Computed values

[TASK] interstitial O near the interface of amorphous HfO2 on amorphous Al2O3, 0.9 Å into the amorphous HfO2 from interface 1, bonded to 1 Hf + 1 O at charge +2, bonded to 2 Al + 1 Hf at charge -2 (remark: one site in one model; the glass itself may hold the carrier; includes a wider rearrangement of the stack; not converged with the cell's size; the same calculation in HSE06 missed its lab check): E(+2/+1) − E_V, with E_V of amorphous HfO2 = 0.58 eV, E(+1/0) − E_V, with E_V of amorphous HfO2 = 0.79 eV
[r2SCAN] an O vacancy near the interface of amorphous HfO2 on amorphous SiO2, 2.7 Å into the amorphous HfO2 from interface 1 (remark: one site in one model; includes a wider rearrangement of the stack; a lower structure may be missing; the same calculation in HSE06 missed its lab check): E(+2/+1) − E_V, with E_V of amorphous HfO2 = 3.29 eV